Computed values

1. La3Pd2Si2N3(100) in I4/mmm, no. 139, 3.9 Å thin film: PBEsol surface energy 1.1 J/m^2